According to LAK on r2SCAN geometries, a Zn atom (bonded to 4 O; 3.57 Å from the defect) at an O vacancy holding one H (charge +1; as H on metal; the missing O was bonded to 4 Zn; nearest metals Zn at 1.7 Å, Zn at 2.1 Å, Zn at 2.8 Å, Zn at 3.2 Å and Zn at 3.6 Å) in amorphous Ga-Zn oxide (Ga:Zn = 1:5) (remark: such values missed their lab check; a learned potential made the glass; includes a lasting rearrangement of the glass; the sign means little, as η is near 1) has a QCC C_Q for Zn-67 of -34.2 MHz. At the HSE06 level, a C vacancy with N in place of Si beside it near the interface of SiO2 on the polar faces of 4H-SiC (3.8 Å into the 4H-SiC from interface 1, the Si face, (0001), of 4H-SiC against SiO2) (remark: one site in one model; the defect moves or rebonds away from this site; includes a wider rearrangement of the stack; a broken-symmetry spin state; this method missed its lab check) shows a thermodynamic transition level ε(0/-1) relative to the 4H-SiC valence band maximum of 1.54 eV.